First-principles data

orthorhombic Ba2InS5Sb (space group Cmc2_1) by HSE06+SOC => intrinsic S_bb(900 K) 3 uV/K